DFT results

| compound | symmetry | theory | average bond length from Cs to its 5 closest atoms [Å] |
|---|---|---|---|
| Cs3RbLi4Si2O8 | P1 | r2SCAN | 3.075 |